{"formula": "MgAuPdZn", "sg": "F-43m", "xc": "r2SCAN meta-GGA", "atomic volume [Å³/atom]": 15.5}
{"formula": "Mo2RuNi", "sg": "P4/mmm", "xc": "PET-OMat-S (machine-learned potential)", "VRH shear modulus G [GPa]": 110.3, "E_VRH [GPa]": 289.7, "single-crystal elastic constant C11 [GPa]": 326.9, "single-crystal elastic constant C12 [GPa]": 241.1, "single-crystal elastic constant C13 [GPa]": 203.6, "single-crystal elastic constant C33 [GPa]": 376.9}